First-principles data

Formula & Symmetry & System & Theory & B_0 [GPa] \\
\hline
NbFe2Ni5 & I4/mmm & - & r2SCAN & 201 \\
Al₈P₅Bi₃ & No. 38 & - & r2SCAN & 69 \\
Mg₃Cd₄Se₇ & No. 160 & - & r2SCAN & 51 \\
HfIrSn & No. 62 & - & PET-OMat-S (machine-learned potential) & 112 \\
TaAgGa₂ & No. 123 & - & PET-OMat-S (machine-learned potential) & 126 \\
Ba₃InO₄F & No. 140 & - & SevenNet-l3i5 (machine-learned potential) & 68 \\
Ni₂Al₃ & No. 164 & on the lattice of Rh2Al3 & HSE06 & 82 \\
cadmium metatantalate (CdTa₂O₆) & No. 12 & - & MACE-MPA-0 (machine-learned potential) & 103 \\